Q: What does r2SCAN+rVV10 give for Rb2CdI2Cl2 [Ama2]?
A: The electron effective mass along a is 0.43 m0, the electron effective mass along c is 0.47 m0 and the electron effective mass along the b axis is 0.58 m0.